According to r²SCAN+rVV10//rev-vdW-DF2, the reaction CH3CHI* → CH2CHI* + H* on Pt(111) (remark: not checked against measurements) has an energy of reaction with all species adsorbed separately of -0.13 eV. At the r²SCAN on HSE06 geometries level, Au on Al's site in wurtzite AlN [P63mc] (charge +2, spin 1, about C3v symmetry, nucleus: Au with 4 N at 2.07 to 2.10 Å, part of the defect, 2.09 Å from the atom with the most spin) (remark: transition-metal guests' couplings missed their lab check; the orbital term is left out, and may be large) shows an isotropic part of the ¹⁹⁷Au hyperfine tensor of -84.1 MHz and a ¹⁹⁷Au hyperfine anisotropy parameter (A_∥ − a_iso)/2 of -13.0 MHz. At the HSE06 level, an interstitial magnesium atom in orthorhombic antimony selenide (remark: a further charge may be stable; a lower state may be missing; the guest may have taken a host atom's site; this method missed its lab check) shows a minimum stable charge q_min of 0.00 e. According to rev-vdW-DF2, an ordered monolayer of the sulfonic acid C8H18O3S (R-SO3H → RSO3* + ½ H2, R = octyl) on bare Ag(111) (3.47 molecules per nm², 1 per cell) (remark: this kind of calculation missed its lab check) has a d_SAM (top uncoated-surface atom to top adsorbate atom, excl. H) of 9.4 Å.